## isolated neutral Co–Ni atom pair, lowest-energy state found, with respect to the isolated atoms
scalar-relativistic Hartree-Fock results
remark: not checked against measurements
interaction energy at a separation of 0.25 Å: 8061.4 eV
interaction energy at a separation of 0.3 Å: 5213.9 eV
interaction energy at a separation of 0.35 Å: 3558.2 eV
interaction energy at a separation of 0.4 Å: 2477.6 eV
interaction energy at a separation of 0.45 Å: 1692.1 eV
interaction energy at a separation of 0.5 Å: 1177.3 eV